Computed values

amorphous ZrO2, Os on Zr's site, mean over sites by DFT (r2SCAN) (remark: the same calculation in HSE06 failed its lab check; a learned potential made the glass) => ε(2+/+) − E<sub>v</sub> 1.00 eV, ε(+/0) − E<sub>v</sub> 1.96 eV, ε(0/−) − E<sub>v</sub> 2.54 eV, ε(−/2−) − E<sub>v</sub> 2.99 eV
amorphous Si2N2O, Gd on Si's site, mean over sites by hybrid DFT (HSE06) (remark: this method failed its lab check in oxides; a learned potential made the glass) => ε(0/−) − E<sub>v</sub> 0.79 eV, E<sub>c</sub> − ε(0/−) 3.89 eV